clean (0001) surface of ruthenium, surface Ru atom (bonded to 9 Ru, and to 2 C and Ru of the adsorbate; 0.2 Å above the adsorbate-free surface's top heavy atom; one of 2 alike) beside intact adsorbed tricarbonyl(1,3-cyclohexadiene)ruthenium, adsorbate coverage of 0.99 per nm² by r²SCAN on r²SCAN+rVV10 geometries (remark: at best metastable, as a reacted form is lower) → Bader charge of Ru (ground state) 0.12 e, Bader charge of Ru (with the core hole, counting its charge) -0.17 e